First-principles data

Mg4MnTaN6 (Fdd2, no. 43); r²SCAN; shear modulus G: 130 GPa; modulus of elasticity in tension: 317 GPa
antiperovskite Sr3SnO, start: HSE06; G0W0 from HSE06; min. E_g^dir (G0W0, HSE06 start): 0.37 eV; difference between the lowest direct and fundamental band gaps (E_dir − E_g) from G₀W₀ on top of HSE06: 0.00 eV
Ba16CuAl6TaSb8S40 (Cm, no. 8); HSEsol; ΔH_f: -1.5 eV/atom
Sc3Ta2Pb2B8 (Immm, no. 71); r²SCAN; atomic volume: 13 Å3/atom
LaC6 (P63/mmc); PBEsol; ΔH_f: -0.2 eV/atom
Zr4Tl2C3 (P-3m1, no. 164); r²SCAN; mass density: 8.73 g/cm³; decomposition energy ΔE_d (compound minus competing phases): 71 meV/atom; E_coh: 6.25 eV/atom; N(E_F): 0.52 per eV per atom
SrTa2As2O9 (R-3m), (0001) surface; r²SCAN; ionisation energy: 6.4 eV
Cs2MgO2 (Ibam); r²SCAN; net magnetization: 0.0 Bohr magnetons per atom
NaSnP (R3m, no. 160); r2SCAN+rVV10; bulk elastic modulus: 34 GPa
MgZn3TeS3 (Cm, no. 8); r2SCAN+rVV10; ΔH_f: -1.0 eV/atom
CdBe3Te4 (P-43m, no. 215), H at an interstitial site; r2SCAN+rVV10, against HSE06's band edges; donor depth below E_c: 1.93 eV; energy of the defect's acceptor level (E_VBM = 0): 0.71 eV; trap depth of the deepest defect level, relative to the nearest band edge: 0.71 eV; defect formation energy of interstitial hydrogen in the +1 charge state for E_F at the top of the valence band: 1.33 eV
Zr4BN2(0 1 2) (Cmcm, no. 63); r²SCAN; surface energy per unit area: 2.1 J m⁻²
Ca3FeO4 (Cm, no. 8); r²SCAN; ΔH_f: -2.7 eV/atom
CsSc2OTe2(0 0 1) (P4/mmm, no. 123); PBEsol; E_vac − E_F: 1.0 eV
BeGeAs2 (P41212, no. 92), H at an interstitial site; the study of a defect (r2SCAN, against HSE06's band edges); defect formation enthalpy at mid-gap E_F under the growth conditions most favourable to the defect: 1.73 eV
elpasolite cesium sodium indium chloride; r2SCAN+rVV10; shear modulus G: 15 GPa; modulus of elasticity in tension: 38 GPa
Cu2GaAlO4 (Pc, no. 7), N substituting for O; the study of a defect (r2SCAN, along one configuration coordinate); Huang–Rhys parameter S of the defect center: 7.9; room-temperature linewidth of the acceptor emission band: 0.35 eV
UHf3C4 (P4/nmm), (001) surface; RPBE (remark: on (001), next to C and U, at a higher saddle than the lowest, with the bond at 1.26 Å); RPBE transition-state energy for N2 dissociation: 0.28 eV
K24Mg3AlI32 (Fm-3m, no. 225); a learned potential, harmonic, on a structure that the potential relaxed and DFT didn't; MLIP-predicted lowest ω_opt(Γ) (< 0 if imaginary): -20 cm⁻¹; maximum phonon frequency at Γ from a machine-learned interatomic potential (no NAC): 242 cm⁻¹; lowest phonon frequency at cell-doubling wavevectors from a machine-learning potential (negative if imaginary): -19 cm⁻¹; largest imaginary phonon frequency from a machine-learning potential (given as negative, 0 if none): -20 cm⁻¹; MLIP maximum phonon frequency: 245 cm⁻¹
Lu2BeSiO6 (P21/c, no. 14); r²SCAN; calculated energy band gap: 6.7 eV
LiMoO3 (P-1, no. 2); r2SCAN+rVV10; ΔH_f: -2.2 eV/atom
ZrTiSi3Se (Cmcm, no. 63); r²SCAN; atomic volume: 17 Å3/atom
Y4PoTe5 (Cm); r2SCAN+rVV10; atomic volume: 35 Å3/atom
Li2LuYTe4 (P2/m); r2SCAN+rVV10; ΔH_f: -1.5 eV/atom
stage-1 caesium graphite; r2SCAN+rVV10; shear modulus G: 72 GPa; modulus of elasticity in tension: 177 GPa
MgNi12Si12 (Pmmm, no. 47), NM calculation; r²SCAN; atomic volume: 12 Å3/atom
Mg30SiTe32(1 1 1) (Cm, no. 8); r2SCAN+rVV10; surface energy per unit area: 0.5 J m⁻²
AgHfIrS4 (Imma, no. 74); r2SCAN+rVV10; calculated energy band gap: 0.7 eV
Ag2PbMgSe4 (I-4); HSEsol; calculated E_g^dir: 0.53 eV; mass density: 5.80 g/cm³
Co2TaSbO6 (P-3); r2SCAN+U+rVV10; ΔH_f: -2.0 eV/atom
Ag2HgSiTeSe3 (Cm, no. 8); r2SCAN+rVV10; mass density: 6.36 g/cm³; decomposition energy ΔE_d (compound minus competing phases): 51 meV/atom; E_coh: 3.05 eV/atom
Ni2GaAl (P4/mmm, no. 123); PBEsol; ΔH_f: -0.5 eV/atom